In the lab, Mg0.5Zn0.5O (alloy) shows a band gap of 4.5 eV (film, metastable solid solution). When ordered Mg0.5Zn0.5O (P4/nmm, tetragonal) (+3% axial strain along [100] at fixed cross-section) is calculated with DFT-r2SCAN, the calculated band-gap energy is 2.58 eV.